Simulation summary

With LDA, we obtain for Fe$_{5}$Al$_{3}$ in Im$\bar{3}$m a DOS near E$_{F}$ (about ±0.4 eV) of 1.246 states/eV per atom, a spin polarization near E$_{F}$ of -29.03 % and a largest on-site spin moment of 2.223 μ_B.
With HSE06, we obtain for a neutral oxygen interstitial (O$_{\mathrm{i}}$) in RuPd$_{7}$ in Fm$\bar{3}$m (supercell of 32 atoms) a DOS near E$_{F}$ (about ±0.4 eV) of 1.033 states/eV per atom.
With PBEsol, we obtain for Co$_{2}$Pt$_{3}$Ni$_{4}$ in C2/m a DOS near E$_{F}$ (about ±0.4 eV) of 1.211 states/eV per atom, a spin polarization near E$_{F}$ of -52.39 % and a largest on-site spin moment of 1.867 μ_B.
With r2SCAN, we obtain for Al substituting for Ni in KNi2Sb2P2 in Immm (25% Al) a DOS near E$_{F}$ (about ±0.4 eV) of 0.323 states/eV per atom.
Calculations on a neutral Cu-on-Ni antisite in YNiCuSi2 in I-4m2 (25-atom cell) with r2SCAN+rVV10 yield a DOS near E$_{F}$ (about ±0.4 eV) of 0.342 states/eV per atom.
Calculations on TaNbWMo in Cmm2 with optB88-vdW yield a DOS near E$_{F}$ (about ±0.4 eV) of 0.691 states/eV per atom.
Calculations on MgZrCu$_{4}$ in F$\bar{4}$3m with GAM yield a DOS near E$_{F}$ (about ±0.4 eV) of 0.488 states/eV per atom.
With HSE06, we obtain for the neutral rhodium vacancy (VRh) (site 1 of 3) in Sr$_{2}$Rh$_{4}$GeSb$_{3}$ in P$\bar{4}$m2 (supercell of 30 atoms) a DOS near E$_{F}$ (about ±0.4 eV) of 0.459 states/eV per atom.
With rVV10, we obtain for the neutral tungsten vacancy (VW) in WPdNi$_{4}$ in F$\bar{4}$3m (supercell of 24 atoms) a DOS near E$_{F}$ (about ±0.4 eV) of 1.178 states/eV per atom.
Calculations on Ba$_{2}$PdAu$_{6}$Si in R$\bar{3}$m with PBEsol yield a DOS near E$_{F}$ (about ±0.4 eV) of 0.395 states/eV per atom.
Calculations on Zr$_{2}$Ti$_{2}$Se$_{5}$Te$_{3}$ in P1 with rVV10 yield a DOS near E$_{F}$ (about ±0.4 eV) of 0.409 states/eV per atom.
Calculations on Au$_{2}$Ag$_{3}$ in C2/m with PBEsol yield a DOS near E$_{F}$ (about ±0.4 eV) of 0.263 states/eV per atom.
Calculations on CuAgSn2Zn2Mn2Se8 in C2 with OFR2 yield a DOS near E$_{F}$ (about ±0.4 eV) of 0.209 states/eV per atom, a spin polarization near E$_{F}$ of -6.89 % and a largest on-site spin moment of 4.098 μ_B.
With r2SCAN+SOC, we obtain for Si substituting for Al (next to 6 Al and 8 Ru) in Ru3AuAl4 in Pmmm (1 in 16) a DOS near E$_{F}$ (about ±0.4 eV) of 0.189 states/eV per atom.
With WC, we obtain for the neutral sulfur vacancy (VS) (site 3 of 3) in Ni$_{2}$GaS$_{3}$ in Cc (supercell of 36 atoms) a DOS near E$_{F}$ (about ±0.4 eV) of 0.852 states/eV per atom.
With LDA, we obtain for a neutral Mg vacancy (next to 9 Mg and 3 Ni) in Mg5Ni in P-62m (36-atom cell) a DOS near E$_{F}$ (about ±0.4 eV) of 0.474 states/eV per atom.
With r2SCAN+SOC, we obtain for a strontium-on-lanthanum substitution (SrLa) in LaRhP in I4$_{1}$md (1 in every 10 substituted) a DOS near E$_{F}$ (about ±0.4 eV) of 0.549 states/eV per atom.
Calculations on Si substituting for Al (10-fold site) in NiAl2 in I4/mmm (1 in 20) with r2SCAN+SOC yield a DOS near E$_{F}$ (about ±0.4 eV) of 0.361 states/eV per atom.
With rMS-RPBEl, we obtain for δ-AuSn in P6$_{3}$/mmc a DOS near E$_{F}$ (about ±0.4 eV) of 0.336 states/eV per atom.
With HSE06, we obtain for a cobalt-on-nickel substitution (CoNi) in RuRh$_{2}$NiAl$_{4}$ in Amm2 (1 in every 4 substituted) a DOS near E$_{F}$ (about ±0.4 eV) of 0.163 states/eV per atom.
Calculations on Ti$_{4}$Nb$_{3}$N$_{7}$ in C2/m with vdW-DF-cx yield a DOS near E$_{F}$ (about ±0.4 eV) of 0.391 states/eV per atom.
With optB86b-vdW, we obtain for Ti substituting for Sn in L12 Ni3Sn in Pm-3m (25% Ti) a DOS near E$_{F}$ (about ±0.4 eV) of 0.739 states/eV per atom.
Calculations on HfNb$_{11}$Mn$_{8}$Ru$_{4}$ in I4/mmm with PBEsol yield a DOS near E$_{F}$ (about ±0.4 eV) of 0.764 states/eV per atom.
Calculations on the neutral sulfur vacancy (VS) (next to 3 W) in TaWS$_{2}$Se$_{2}$ in R3m (supercell of 24 atoms) with r2SCAN yield a DOS near E$_{F}$ (about ±0.4 eV) of 0.368 states/eV per atom.